At the PBEsol level, zinc cadmium arsenide (ZnCdAs4) (#10) shows a mean density of states in a window of roughly ±0.4 eV centred on EF of 0.389 states/eV per atom, a maximum zone-centre phonon frequency ω_max of the modelled cell of 202.6 cm-1 and an E_mix (ref. CdAs2 and ZnAs2, both P-3m1) of 12.87 meV/atom.